Calculated properties

| Formula | Space group | System | Theory | Remark | Surface energy [J/m^2] |
|---|---|---|---|---|---|
| Ca2Ta2O6F | Fd-3m, No. 227 | (331)-oriented surface | PBEsol | - | 0.7 |
| cubic double perovskite strontium aluminum niobate | - | (211)-oriented surface | r²SCAN | - | 1.5 |
| TlGeTe2 | I4/mcm, No. 140 | (312)-oriented surface | r2SCAN+rVV10 | - | 0.3 |
| Hf-Bi compound HfBi | P4/nmm, No. 129 | (001)-oriented surface | r2SCAN+D4 | - | 0.2 |
| Li-Mg-Ga compound Li2MgGa4 | P6_3/mmc, No. 194 | (11-21)-oriented surface | r²SCAN | - | 0.8 |
| Ba-Pb compound Ba2Pb | P6_3/mmc, No. 194 | (0001)-oriented surface | r²SCAN | - | 0.5 |
| LiAl2AsS2 | I-4m2, No. 119 | (116)-oriented surface | r²SCAN | - | 0.7 |
| IrSb | P63/mmc | (10-10) surface | PBEsol | - | 1.1 |
| cesium orthovanadate | Pmmn, No. 59 | (011)-oriented surface | r²SCAN | - | 0.2 |
| In-Pb-Bi compound InPbBi | P6_3mc, No. 186 | (10-11)-oriented surface | r2SCAN+rVV10 | perhaps lowered by a distortion | 0.6 |
| cesium potassium titanium oxide Cs5KTi2O7 | Pc, No. 7 | (101)-oriented surface | r²SCAN | may be polar | 0.3 |
| BaLa2GeSe2 | P-3m1, No. 164 | (01-12)-oriented surface | r²SCAN | - | 0.5 |
| Sn-Bi compound Sn4Bi | R-3m, No. 166 | (01-12)-oriented surface | r²SCAN | - | 0.4 |
| CsGe2Br5 | P1, No. 1 | (-111)-oriented surface | r2SCAN+rVV10 | - | 0.2 |
| Hf6Sn2O | Fm-3m | (111) surface | r²SCAN | - | 1.2 |
| PbGeTe2 | R3m, No. 160 | (12-32)-oriented surface | r2SCAN+rVV10 | - | 0.4 |
| Mn-Co-Al-Sn compound Mn2Co4AlSn | R-3m, No. 166 | (10-14)-oriented surface | r²SCAN | - | 2.0 |
| NOF3 | P21/c | (30-2) surface | r2SCAN+rVV10 | - | 0.1 |
| IrPTe | P2_13, No. 198 | (211)-oriented surface | r²SCAN | may be polar | 1.5 |
| beta-sulphur trioxide | - | (10-2)-oriented surface | r2SCAN+rVV10 | - | 0.1 |
| Y2NS | R-3m, No. 166 | (10-14)-oriented surface | r²SCAN | - | 0.9 |
| Cu3Ge | I4/mmm | (103) surface | r²SCAN | - | 1.1 |
| strontium bismuth fluoride Sr2BiF2 | I4/mmm, No. 139 | (114)-oriented surface | r2SCAN+rVV10 | - | 0.7 |
| Hf2Sn4Ta2O13 | C2221 | (110) surface | r²SCAN | perhaps lowered by a distortion | 0.9 |